Calculated properties

TaNi4Al5 intermetallic [P4/mmm, #123], (101) slab, film thickness 11.2 Å
functional: DFT (r2SCAN)
density of states within about 0.2 eV of the Fermi level: 0.455 states/eV per atom